Computed values

According to r2SCAN, CsSn2Br5 in I4/mcm has an electron effective mass of 0.46 electron masses.